| compound | space group | system | theory | remark | result |
|---|---|---|---|---|---|
| amorphous multicomponent oxide with In, Ga and Zn cations in a mole ratio of 1:1:4 | - | Zn atom (bonded to 4 O; 3.63 Å from the defect) at interstitial H (charge -1; as a hydroxyl; nearest metals Zn at 2.5 Å, Zn at 2.5 Å, Zn at 2.5 Å, Zn at 2.6 Å and Zn at 3.1 Å) | r2SCAN meta-GGA | not checked against measurements; a learned potential made the glass; metals trap two of the electrons, and in HSE06 such forms are almost never as stable as charge +1; without the cell's charged background, about 0.2 eV higher per unit of positive charge; with the core hole its sign may differ | initial-state Zn 1s binding-energy shift (relative to its element's mean in the defect-free film) -0.07 eV; initial-state Zn 1s binding-energy shift (relative to the same atom without the defect) 0.12 eV |
| sulfur incorporated substitutionally at one lattice site 2.0 Å into ferromagnetic nickel from its (111) surface | - | - | RPBE on rescaled rev-vdW-DF2 geometries | the same calculation in rev-vdW-DF2 missed its lab check on pure metals | substitution energy (S taken from gaseous H2S minus H2, Ni returned to ferromagnetic solid Ni) 0.97 eV; segregation energy (from the like site 4.0 Å deep, negative if this site is favored) 0.02 eV |
| adsorbate-free Co(0001) surface | - | ordered monolayer of the alkyne C6H10 (R-C≡CH → RCC* + ½ H2, R = butyl), 5.44 molecules per nm², 2 per cell | optB88-vdW on rev-vdW-DF2 geometries | not checked against measurements | reaction energy per molecule (from the uncoated surface and the gas, negative if favourable) -2.14 eV |
| AlN(0001) slab in which three of every four top aluminum atoms carry NH₂ and the fourth carries NH₃ | - | bis(cyclopentadienyl)dimethylhafnium adsorbed, 1.00 nm² cell, gas at 10 Pa | transition-state theory on r2SCAN+rVV10 | not checked against measurements; the polar slab has an unscreened field | log10 of the equilibrium fractional coverage by the intact molecule, ignoring reactions (250 °C) -7.6 |
| hexagonal Si₃N₄ | No. 176 | decohesion at a (101̄0) layer of interstitial hydrogen atoms, β-Si3N4-type structure, 4.53 H per nm² or 1 per primitive cell of the plane, neutral cell, cut between atomic planes 1.24 Å apart, with Si outermost on both sides, with H on the relaxed surface after cleaving | r2SCAN meta-GGA | - | Bader charge of H 0.44 e; shortest H-N distance 1.01 Å; height of H above the outermost host atom 0.39 Å; magnetic moment of H 0.00 μB |
| cubic In₂O₃ | - | O self-interstitial, in its lowest form at each charge | HSE06 hybrid DFT | the supercell may bias an open shell's anisotropy; not checked against measurements | transition level above the valence band top at a hydrostatic volume change of -1.5% (+2/+1) 0.632 eV; transition level above the valence band top at a hydrostatic volume change of +1.5% (+2/+1) 0.687 eV; transition level above the valence band top at -2% biaxial strain in the (001) plane in the most favourable orientation (+2/+1) 0.664 eV; transition level above the valence band top at +2% biaxial strain in the (001) plane in the most favourable orientation (+2/+1) 0.780 eV; transition level above the valence band top at -1% strain under uniaxial stress along [110] in the most favourable orientation (+2/+1) 0.670 eV; transition level above the valence band top at +1% strain under uniaxial stress along [110] in the most favourable orientation (+2/+1) 0.662 eV |
| amorphous HfO₂ sandwiched between TiN(001) electrodes | - | O atom (bonded to 1 Al at 1.84 Å and 2 Hf at 2.01 to 2.15 Å; bonded to the added Al; 4.4 Å into the amorphous HfO2 from the electrode's outer plane) at Al on N's site (2.6 Å into the amorphous HfO2 from the electrode's outer plane) in a stack | r2SCAN ΔSCF | atoms' shifts narrowly missed their lab check; one small model of the interface; the stack has a lower, rebuilt form; includes a wider rearrangement of the stack; atoms move off their sites; the shift's zero is unsure by a few tenths of an eV | core-level O 1s binding-energy shift (relative to the mean line 3 to 5.5 Å from the metal in the amorphous HfO2 without the defect) 0.58 eV |
| C | Fd-3m | Rh on C's site | r2SCAN with HSE06 band edges | - | highest stable charge 1 e; lowest stable charge -1 e |
| amorphous multicomponent oxide with In, Ga and Zn cations in a mole ratio of 1:4:1 | - | Ga atom (bonded to 4 O; to 5 O without the defect; 3.50 Å from the defect) at interstitial H (charge -1; as H on metal; nearest metals Zn at 1.6 Å, Ga at 1.8 Å, Ga at 2.7 Å, Ga at 3.4 Å and Ga at 3.4 Å) | LAK on r2SCAN geometries | such values missed their lab check; a learned potential made the glass; usually not the lowest form at this charge | quadrupole coupling C_Q of ⁷¹Ga -15.1 MHz |
| Si–O bond cleavage in Si(OSiH₃)₃-OH (a cluster model of SiO₂) by H₂SO₄ in aqueous solution | - | 3 further explicit waters, etchant at 1 mol/L, its parts already together, associative path | ωB97M-V/SMD//B3LYP-D4 | this method missed its lab check; the change with temperature is unreliable | Gibbs energy barrier at 80 °C (largest rise from the reactants or any minimum reached first) 85.4 kJ/mol; log10 of the Eyring rate per bond in s⁻¹ (80 °C, 1 mol/L of preassociated etchant) 0.2; Gibbs energy barrier at 160 °C (largest rise from the reactants or any minimum reached first) 102.3 kJ/mol; log10 of the Eyring rate per bond in s⁻¹ (160 °C, 1 mol/L of preassociated etchant) 0.6 |
| dipolar dissociation (DD) channel e⁻ + TaO₂H → H⁻ + [TaO₂]⁺ + e⁻ (gas phase) | - | - | B2GP-PLYP-D3(BJ)//ωB97X-D3(BJ) | not checked against measurements | thermochemical threshold energy at 0 K 10.99 eV |
| NH₃ on F-precovered Mo(321) (7.2 F/nm²) | - | 1.11 nm² cell | optB88-vdW//rev-vdW-DF2 | the same calculation in rev-vdW-DF2 missed its lab check on clean surfaces | adsorption energy (negative if bound) -1.38 eV; change in adsorption energy from the clean surface (positive if weaker) -0.19 eV |